rev-vdW-DF2 gives the band of the antisymmetric deformation of SiH3 bonded to Si (2 modes per cell) at the reacting site after the step Si2H6(g) → Si2H5* + H* (at two bonded surface atoms (bare Si and bare Ge)) on Si(110) surface with all other sites capped by H (simulation cell of 1.3 nm²) (remark: not checked against measurements; the product may have lower forms) an IR intensity per cell with the field normal to the surface of 50 km/mol. LAK on r²SCAN geometries predicts that an O atom (bonded to 1 In and 3 Zn; 3.02 Å from the defect) at an O vacancy holding one H (charge +1; as H on metal; the missing O was bonded to 2 In and 2 Zn; nearest metals Zn at 2.0 Å, Zn at 2.0 Å, In at 2.2 Å, In at 2.9 Å and Zn at 3.2 Å) in amorphous In-Zn-O with In:Zn = 1:5 (remark: such values missed their lab check; a learned potential made the glass) has a C_Q(¹⁷O) of 2.31 MHz. harmonic transition-state theory on optB88-vdW//rev-vdW-DF2 predicts that the reaction Ru(C6H6)(tmm)* → Ru(tmm)* + C6H6* on Ru(0001) precovered with 3.1 tmm per nm² (1.59 nm² cell, tmm: trimethylenemethane) (remark: the same calculation in rev-vdW-DF2 missed its lab check on clean surfaces' barriers; no saddle, and the path may rise further; may be too fast, as any rise to the separated fragments isn't counted) has a log10 of the forward rate constant in s⁻¹ at 200 °C of -38.7, a log10 of the forward rate constant in s⁻¹ at 300 °C of -30.0, a log10 of the forward rate constant in s⁻¹ at 400 °C of -23.9 and a log10(reaction probability per collision from the gas) at 300 °C, site blocking by the layer ignored of -41.0. PBEsol ΔSCF on HSE06 geometries gives an O atom (bonded to 2 Si at 1.60 to 1.66 Å with an angle of 157°; 3.1 Å from the defect's centre; 0.7 Å into the amorphous SiO2 from the interface) at a Si dangling bond (backed by two Si and one Ge) (charge -1; 0.3 Å into the Si0.75Ge0.25 from the interface) in a stack of nitrided SiO₂ on Si₀.₇₅Ge₀.₂₅(110) pseudomorphically strained to Si (remark: atoms' shifts narrowly missed their lab check; one small model of the interface) an O 1s core-level shift relative to the same atom in the defect-free structure of -0.48 eV, an initial-state O 1s binding energy shift relative to the same atom in the defect-free structure of -0.48 eV and a screening part of the defect-induced O 1s core-level shift (same atom, with vs. without the defect) of 0.00 eV.